B<sub>6</sub>N<sub>5</sub>P (space group P-6m2, hexagonal) by PET-OMat-S+D3(BJ) (machine-learned potential) (remark: without LO-TO splitting) => top zone-centre optical mode 1764 1/cm
SiSn (space group Pmm2, orthorhombic) by PBE (remark: without LO-TO splitting) => top zone-centre optical mode 377 1/cm
rhombohedral BiFeO<sub>3</sub>, uniaxially strained by -3% along [1-100] by PBEsol => unit-cell parameter c 13.73 Å, crystallographic density D<sub>x</sub> 8.629 g/cm^3, avg. NN distance r<sub>NN</sub> 1.999 Å, minimum first-shell coordination distance d<sub>min</sub> of Bi 2.282 Å, maximum first-shell Bi–neighbour separation r<sub>max</sub> 2.487 Å, average transverse strain 1.287 %; vs measured: unstrained BiFeO3 (R3c): a = 5.571, c = 13.872 Å (ceramic, 298 K, XRD Rietveld refinement), density = 8.38 g/cm³ (bulk)
LiBiTiSnO6 (space group R3), +0.75% uniaxial strain along [11-20] by HSEsol => computed E<sub>g</sub> 3.46 eV